Simulation summary

At the r2SCAN+U+rVV10 level, MnGdSrO4 (space group I4mm) shows a volumetric mass density of 6.77 g/cm3, an energy above the convex hull of competing phases of 46 meV atom⁻¹ and a DOS at the Fermi level of 0.14 per eV per atom.
According to r²SCAN, InHg2KO4 (space group P-1) has a volumetric mass density of 7.42 g/cm3 and a cohesive energy (E_coh) of 3.04 eV per atom.
According to r2SCANh, rock-salt ThN (space group Fm-3m) has a volumetric mass density of 11.89 g/cm3. Experimentally, it has a density of 11.9 g/cm³.
At the r2SCAN+rVV10 level, Ni3Sr4C18 (space group P-3m1) shows a volumetric mass density of 3.94 g/cm3, an energy above the convex hull of competing phases of 46 meV atom⁻¹, a cohesive energy (E_coh) of 6.53 eV per atom and a DOS at the Fermi level of 0.30 per eV per atom.
At the r2SCAN+rVV10 level, Sr2C7O3F2 (space group Amm2) shows a volumetric mass density of 3.20 g/cm3, an energy above the convex hull of competing phases of 108 meV atom⁻¹ and a cohesive energy (E_coh) of 6.58 eV per atom.
At the r2SCAN+U level, FeMnF6 (space group P2/c) shows a volumetric mass density of 3.71 g/cm3 and an energy above the convex hull of competing phases of 23 meV atom⁻¹.
According to PBE, OsSc3C4 (space group Immm) has a volumetric mass density of 6.67 g/cm3, an energy above the convex hull of competing phases of -2 meV atom⁻¹, a cohesive energy (E_coh) of 6.97 eV per atom and a DOS at the Fermi level of 0.32 per eV per atom.
According to r²SCAN, TiFeAgS4 (space group Imma) has a volumetric mass density of 4.15 g/cm3, an energy above the convex hull of competing phases of 70 meV atom⁻¹ and a cohesive energy (E_coh) of 4.26 eV per atom.
At the r2SCAN+rVV10 level, Cd3As2 (space group I-42d) shows a volumetric mass density of 6.33 g/cm3, an energy above the convex hull of competing phases of 55 meV atom⁻¹, a cohesive energy (E_coh) of 2.12 eV per atom and a DOS at the Fermi level of 0.00 per eV per atom. Measurements on Cd3As2 (I41/acd) find a density of 6.211 g/cm³ (288 K).
At the r2SCAN+rVV10 level, Cu3Tl2O4 (space group C2/m) shows a volumetric mass density of 7.65 g/cm3, an energy above the convex hull of competing phases of 72 meV atom⁻¹ and a cohesive energy (E_coh) of 3.86 eV per atom.
According to PBE, Sc2MgO4 (space group Fd-3m) has a volumetric mass density of 3.47 g/cm3, an energy above the convex hull of competing phases of 29 meV atom⁻¹ and a cohesive energy (E_coh) of 6.45 eV per atom.
According to r²SCAN, CuLaCa3 (space group R-3m) has a volumetric mass density of 2.81 g/cm3 and a cohesive energy (E_coh) of 2.85 eV per atom.